DFT results

When Ba$_3$AgAu$_3$ in Imm2, no. 44 is calculated with r2SCAN meta-GGA, the main component V$_{zz}$ of the EFG tensor at Ag is 9.53 ×10²¹ V/m² and the electric field gradient asymmetry η at the silver nucleus is 0.35.

We ran r2SCAN meta-GGA on AgZnF$_3$ in Cmcm, no. 63 and found that its main component V$_{zz}$ of the EFG tensor at Ag is 6.52 ×10²¹ V/m², its electric field gradient asymmetry η at the silver nucleus is 0.88, its main component V$_{zz}$ of the EFG tensor at Zn is -1.73 ×10²¹ V/m², its electric field gradient asymmetry η at the zinc nucleus is 0.29, its size of the Zn NMR quadrupolar coupling C$_Q$ is 5.10 MHz and its highest-frequency Zn NQR line is 1.51 MHz.

When Sr$_3$Sn$_2$As$_4$ in C2/c, no. 15 is calculated with r2SCAN+rVV10, the main component V$_{zz}$ of the EFG tensor at Sn is 9.87 ×10²¹ V/m² and the electric field gradient asymmetry η at the tin nucleus is 0.64.

When TiCrB$_2$ in Amm2, no. 38 is calculated with r2SCAN meta-GGA, the main component V$_{zz}$ of the EFG tensor at Ti is -0.48 ×10²¹ V/m², the electric field gradient asymmetry η at the titanium nucleus is 0.35, the size of the Ti NMR quadrupolar coupling C$_Q$ is 2.88 MHz, the highest-frequency Ti NQR line is 0.609 MHz, the main component V$_{zz}$ of the EFG tensor at Cr is 2.45 ×10²¹ V/m² and the electric field gradient asymmetry η at the chromium nucleus is 0.77.

We ran r2SCAN meta-GGA on TiCrRh$_6$ in P4/mmm, no. 123 and found that its main component V$_{zz}$ of the EFG tensor at Ti is -0.34 ×10²¹ V/m², its electric field gradient asymmetry η at the titanium nucleus is 0.00, its size of the Ti NMR quadrupolar coupling C$_Q$ is 2.05 MHz, its highest-frequency Ti NQR line is 0.440 MHz, its main component V$_{zz}$ of the EFG tensor at Cr is 0.61 ×10²¹ V/m² and its electric field gradient asymmetry η at the chromium nucleus is 0.00.

We ran r2SCAN+U on Zn$_2$FeTaO$_6$ in P2$_1$/m, no. 11 and found that its main component V$_{zz}$ of the EFG tensor at Fe is 2.70 ×10²¹ V/m², its electric field gradient asymmetry η at the iron nucleus is 0.63, its main component V$_{zz}$ of the EFG tensor at Ta is 30.6 ×10²¹ V/m², its electric field gradient asymmetry η at the tantalum nucleus is 0.20, its size of the Ta NMR quadrupolar coupling C$_Q$ is 2346 MHz and its highest-frequency Ta NQR line is 501 MHz.

When HfZrBiP in P-6m2, no. 187 is calculated with r2SCAN meta-GGA, the main component V$_{zz}$ of the EFG tensor at Hf is -3.63 ×10²¹ V/m², the electric field gradient asymmetry η at the hafnium nucleus is 0.00, the size of the Hf NMR quadrupolar coupling C$_Q$ is 296 MHz, the highest-frequency Hf NQR line is 63.5 MHz, the main component V$_{zz}$ of the EFG tensor at Zr is -1.44 ×10²¹ V/m² and the electric field gradient asymmetry η at the zirconium nucleus is 0.00.

When La$_3$Pd$_3$Cu in C2/m, no. 12 is calculated with r2SCAN meta-GGA, the main component V$_{zz}$ of the EFG tensor at Cu is 6.51 ×10²¹ V/m², the electric field gradient asymmetry η at the copper nucleus is 0.35, the size of the Cu NMR quadrupolar coupling C$_Q$ is 34.6 MHz and the highest-frequency Cu NQR line is 17.7 MHz.

We ran r2SCAN+rVV10 on ordered Cd$_{0.5}$Zn$_{0.5}$Te$_{0.5}$Se$_{0.5}$ in Cc, no. 9 and found that its main component V$_{zz}$ of the EFG tensor at Te is -3.99 ×10²¹ V/m², its electric field gradient asymmetry η at the tellurium nucleus is 0.12, its main component V$_{zz}$ of the EFG tensor at Se is 1.99 ×10²¹ V/m² and its electric field gradient asymmetry η at the selenium nucleus is 0.45.

We ran r2SCAN+rVV10 on Br7K2RbSn2 in Imm2, orthorhombic and found that its main component V$_{zz}$ of the EFG tensor at Rb is -1.04 ×10²¹ V/m², its electric field gradient asymmetry η at the rubidium nucleus is 0.13, its size of the Rb NMR quadrupolar coupling C$_Q$ is 3.35 MHz, its highest-frequency Rb NQR line is 1.68 MHz, its main component V$_{zz}$ of the EFG tensor at K is 1.70 ×10²¹ V/m² and its electric field gradient asymmetry η at the potassium nucleus is 0.94.

We ran r2SCAN meta-GGA on SrRhPdGa$_2$ in I-4m2, no. 119 and found that its main component V$_{zz}$ of the EFG tensor at Sr is -6.49 ×10²¹ V/m², its electric field gradient asymmetry η at the strontium nucleus is 0.00, its size of the Sr NMR quadrupolar coupling C$_Q$ is 47.9 MHz, its highest-frequency Sr NQR line is 7.98 MHz, its main component V$_{zz}$ of the EFG tensor at Rh is 0.25 ×10²¹ V/m² and its electric field gradient asymmetry η at the rhodium nucleus is 0.00.

When La$_5$RhS$_4$ in I4/mmm, no. 139 is calculated with r2SCAN+rVV10, the main component V$_{zz}$ of the EFG tensor at Rh is 8.56 ×10²¹ V/m² and the electric field gradient asymmetry η at the rhodium nucleus is 0.00.